Computed values

[r2SCAN ΔSCF on r2SCAN+rVV10 geometries] bare NiSi (010) substrate (Pnma axes, b < a, c), Cl atom (bonded to Si; one of 5 alike) of intact adsorbed Si2Cl6, at a coverage of 0.89/nm² (remark: not checked against measurements; the thin slab distorts; the surface is metastable, as it has a lower form; at best metastable, as a reacted form is lower; a charge-transfer final state, so the main line may lie higher): core-level Cl 2p3/2 binding-energy shift (relative to Cl bonded to Si in gaseous Si2Cl6, after adding the adsorbate-free surface's work function) = -0.97 eV, final-state (screening) part of the Cl 2p3/2 shift (relative to Cl bonded to Si in gaseous Si2Cl6, after adding the adsorbate-free surface's work function) = -1.53 eV
[HISS] carbon (C) (space group Fd-3m, No. 227), substitutional Be (Be(C)), overall spin moment 1 μB when the defect charge is -1, 0 μB when it is -2: mass-weighted displacement ΔQ between the charge states (-1/-2) = 0.49 amu^½ Å, largest displacement of an atom between the charge states (-1/-2) = 0.11 Å
[r²SCAN] copper (Cu) (space group Fm-3m, No. 225), H_i–S_Cu defect pair, 108-site supercell, pair separation 3.19 Å, 3 common host neighbors, H coordinated by 6 Cu (remark: not checked against measurements): binding energy (positive if they attract) = 0.022 eV
[ωB97X-D3(BJ)] gas-phase reaction Si(CH3)3(N(CH3)2) + HOSiH2OSiH2OH → Si(CH3)3(OSiH2OSiH2OH) + HN(CH3)2, second reactant: a molecular model of a pair of neighbouring silanols; surface modeled: silica: Si-O distance (new bond in the first product) = 1.66 Å, Si-O Mayer bond order (new bond in the first product) = 1.02, H-O distance (new bond in the first product) = 0.96 Å, H-O Mayer bond order (new bond in the first product) = 0.93, Hirshfeld charge on the Si at the reaction site in the first product = 0.45 e, H-N distance (new bond in the second product) = 1.01 Å
[LAK + Landauer transport] N interstitial at the asymmetric Σ75 (3 -4 0)/(2 -11 10) grain boundary in bcc Mo (52.2°), rank 47 among 147 sites, lowest MLIP energy first, solute density 0.67 nm⁻² (remark: the same calculation in r2SCAN missed its lab check on pure metals' clean boundaries): specific resistance added to the clean boundary's = 0.061 fΩ m², specific resistance = 1.06 fΩ m², mean electron reflection probability (incident from the (3 -4 0) grain) = 55.0 %, mean electron reflection probability (incident from the (2 -11 10) grain) = 54.3 %, Landauer conductance per area = 0.5154 ×10¹⁵ S/m²
[RPBE//r2SCAN+rVV10] clean (100) surface of TiN, butanethiol adsorbed, cell footprint 1.16 nm² (remark: not checked against measurements): molecular adsorption energy (negative if bound) = 0.18 eV
[HSE06 on r2SCAN geometries] a-InGaZnO (In:Ga:Zn = 4:2:3), H atom (neighbours Zn at 1.75 Å (which has 3 O), In at 1.96 Å (3 O); nearest O at 2.61 and 2.67 Å) at an O vacancy holding one H (charge 0; as H on metal; the missing O was bonded to 2 In and 1 Zn; nearest metals In at 1.8 Å, Zn at 2.0 Å, In at 2.2 Å, In at 3.5 Å and Ga at 3.5 Å) (remark: a learned potential made the glass; it may ionize in a larger cell; this form is never the stable one in HSE06): net s spin on the atom (in its PAW sphere) = 0.096 electrons
[ωB97M-V//ωB97X-D3(BJ)] the gas-phase dissociation NbCl4(NHMe)⁺ → NbCl4 + NHMe⁺ (rearranged) (remark: not checked against measurements; the ion is at best metastable): dissociation energy at 0 K = -0.37 eV
[LAK on r2SCAN geometries] amorphous In-Ga-Zn oxide (In:Ga:Zn = 2:3:1), In atom (bonded to 6 O at 2.07 to 2.29 Å), defect-free, quenched sample 1 (remark: such values missed their lab check, which had only other elements; a learned potential made the glass): quadrupole coupling C_Q of ¹¹⁵In = 94 MHz
[ωB97M-V//ωB97X-D3(BJ)] AsH3⁺ + ZrCl4 + 2e⁻ fragmentation channel of gas-phase ZrCl4(AsH3) under electron impact (remark: not checked against measurements): thermochemical threshold energy at 0 K = 10.00 eV
[transition-state theory on rev-vdW-DF2//r2SCAN+rVV10] Cu2O(100) with 5.6 bridging OH/nm² (model of native copper oxide), reaction O-H* + MoOF4 → O-MoF4(OH)*, supercell area 1.43 nm², p_gas = 10 Pa (remark: this method missed its lab check on sticking probabilities; an electron probably moves on adsorption; the product can fall back, so it assumes a further step that takes 1 s; with estimated vibrations): log10 of the net rate per site in s⁻¹, ignoring competing reactions (150 °C) = -1.6, log10 of the net rate per site in s⁻¹, ignoring competing reactions (250 °C) = -2.6, log10 of the net rate per site in s⁻¹, ignoring competing reactions (350 °C) = -4.3, log10 of the net rate per site in s⁻¹, ignoring competing reactions (450 °C) = -5.5
[RPBE on r2SCAN geometries] Mo2N (space group I41/amd), Cu migration by the vacancy mechanism, on Mo's site, paired with a vacancy of Mo (remark: not checked against measurements; the host's order may not be its lowest; the perfect host can distort, which makes this less sure; the ideal crystal is unstable in this method; may not be converged with the cell's size): solute-vacancy binding energy (positive if they attract) = -0.12 eV
[r2SCAN ΔSCF on r2SCAN+rVV10 geometries] Ru(0001) surface with a 1/4 ML p(2×2) oxygen adlayer in hcp hollow sites, C atom (in C14H17Ru; bonded to H, 2 C and Ru, and to Ru of the surface) of the adsorbed product of the step Ru(EtCp)2 → C14H17Ru* + H* (Ru(EtCp)2 dissociates at a C-H bond of an ethyl's CH3), at a coverage of 0.99/nm² (remark: not checked against measurements; the product may have lower forms): core-level C 1s binding-energy shift (relative to C bonded to H, 2 C and Ru in gaseous Ru(EtCp)2, 1.43, 1.43 and 2.18 Å from its heavy neighbours, after adding the adsorbate-free surface's work function) = -0.13 eV, initial-state part of the C 1s shift (relative to C bonded to H, 2 C and Ru in gaseous Ru(EtCp)2, 1.43, 1.43 and 2.18 Å from its heavy neighbours, after adding the adsorbate-free surface's work function) = 1.81 eV, final-state (screening) part of the C 1s shift (relative to C bonded to H, 2 C and Ru in gaseous Ru(EtCp)2, 1.43, 1.43 and 2.18 Å from its heavy neighbours, after adding the adsorbate-free surface's work function) = -1.94 eV
[PBE0-D3(BJ)//ωB97X-D3(BJ)] gas-phase dissociative electron attachment e⁻ + GeH2(PMe3) → GeH(PMe3) + H⁻ (remark: not checked against measurements): thermochemical threshold energy at 0 K = 2.25 eV
[r²SCAN] a-InGaZnO (In:Ga:Zn = 2:1:1), 36 In atoms, melt-quench model no. 5, without defects (remark: such values missed their lab check, which had only other elements; a learned potential made the glass): mean size of the quadrupole coupling C_Q of ¹¹⁵In (over all) = 200 MHz, mean size of the quadrupole coupling C_Q of ¹¹⁵In (over the 4 bonded to 4 O) = 293 MHz, mean size of the quadrupole coupling C_Q of ¹¹⁵In (over the 17 bonded to 5 O) = 202 MHz, mean size of the quadrupole coupling C_Q of ¹¹⁵In (over the 15 bonded to 6 O) = 173 MHz
[HSE] interstitial H near the interface of amorphous HfO2 on amorphous InGaZnO4, 1.0 Å into the amorphous InGaZnO4 from interface 2, bonded to 1 O at charge +1, bonded to 1 Hf + 2 Zn at charge -1 (remark: one site in one model; shallow levels aren't counted): stable charge across the gap of amorphous InGaZnO4 = 1 e
[r²SCAN] diamond cubic Si (space group Fd-3m), interstitial Mn (remark: a lower state may be missing): unpaired electrons (charge +2) = 5, unpaired electrons (charge +1) = 4, unpaired electrons (charge 0) = 3, local moment on the Mn atom (charge +2, in its PAW sphere) = 3.82 μB, local moment on the Mn atom (charge +1, in its PAW sphere) = 3.31 μB, local moment on the Mn atom (charge 0, in its PAW sphere) = 2.90 μB
[ωB97M-V/SMD//B3LYP-D4] the aqueous cleavage of the Sc-N bond of Sc(OH)2(H2O)-NHSc(OH)2(H2O) (a cluster model of ScN) by HF, 3 further explicit waters, etchant at 1 mol/L, a path on which the metal first binds the new group (remark: this method missed its lab check; the metal has fewer neighbors than in many solids, so may react far more easily than its film; the metal may hold too few waters; ωB97M-V's barriers on metals are below measured ones; forms with a further bridge, which can be much lower, were left out): gas-phase electronic part of the Gibbs energy barrier at 25 °C = 85.0 kJ/mol, continuum solvation part of the Gibbs energy barrier at 25 °C = -10.2 kJ/mol, zero-point part of the Gibbs energy barrier at 25 °C = -5.7 kJ/mol, thermal enthalpy part of the Gibbs energy barrier at 25 °C = -0.9 kJ/mol, entropic (-TΔS) part of the Gibbs energy barrier at 25 °C = -0.3 kJ/mol
[rev-vdW-DF2] Al(CH3CH(CH2)CH3)2Br adsorbed on Al-terminated Al3Ta(110) (remark: some starts fell apart, so it may be short-lived): longest C-C bond length within the adsorbate = 1.55 Å
[r²SCAN] Mg at the Cu(111)/TiN(111) coincidence interface with Ti-terminated TiN, one solute per 0.66 nm² of interface, lattice-matched at 4:3 surface cells with a 30° twist, mismatch strain of -2.4% and -2.4% taken up by TiN (remark: not checked against measurements; an idealized interface, with no sites tried inside the TiN): segregation energy from a substitutional site in bulk Cu (negative if bound) (most stable site) = -0.01 eV
[PBE0-D3(BJ)//ωB97X-D3(BJ)] the gas-phase dissociative electron attachment e⁻ + Mg(vinyl)2 → Mg(vinyl) + C2H3⁻ (remark: not checked against measurements): thermochemical threshold energy at 0 K = 2.36 eV
[HSE06 on r2SCAN+rVV10 geometries] free-standing (001) slab of tetragonal (P42/nmc) ZrO2 with 4 cation layers, hkl in the 3.6 × 3.6 × 5.2 Å cell setting, 2 H2O/26 Å² adsorbed on each face (remark: the same calculation in r2SCAN+rVV10 missed its lab check; the film left that phase as it relaxed, and what it became depends on the search): energy change from the bare film (per H2O taken up, negative if favorable) = -1.075 eV
[PBEsol (partly with r2SCAN force constants) + T-matrix and Boltzmann transport] ZnInGaO4 (space group R3m), Al on Zn's site, ordered model, charge +1, no free-carrier scattering, 1e20 defects/cm³ (remark: the same calculation in r2SCAN missed its lab check on dopants that give free carriers; the defect's scattering is probably a little low; the real, disordered material conducts heat much less well): mean phonon-defect scattering rate from the force-constant change alone (0.5 THz) = 0.0085 ns⁻¹, mean phonon-defect scattering rate from the force-constant change alone (1 THz) = 0.13 ns⁻¹, mean phonon-defect scattering rate from the force-constant change alone (1.5 THz) = 0.79 ns⁻¹, mean phonon-defect scattering rate from the force-constant change alone (2 THz) = 3.8 ns⁻¹, mean phonon-defect scattering rate from the force-constant change alone (3 THz) = 15 ns⁻¹, mean phonon-defect scattering rate from the force-constant change alone (4 THz) = 28 ns⁻¹
[r2SCAN-D4//ωB97X-D3(BJ)] electron-impact fragmentation of IrCl(NH2) gas into the cation Ir(NH2)⁺ and the atomic anion Cl⁻ (remark: not checked against measurements; a ground state's spin is unsure): thermochemical threshold energy at 0 K = 8.59 eV